With r²SCAN, we obtain for LuSc3O6 (P21/m) a calculated minimum vertical gap between the valence and conduction bands of 4.88 eV.
Calculations on Hg2PoS (R3m) with r2SCAN+rVV10 yield an atomic volume of 31 Å3/atom.
Calculations on ZnSi2Bi2 (P21/c) with r2SCAN+rVV10 yield an atomic volume of 26 Å3/atom.
Calculations on Mn2NiGe2 (P-6m2) with r²SCAN yield a shear elastic modulus of 69 GPa and a tensile modulus of 171 GPa.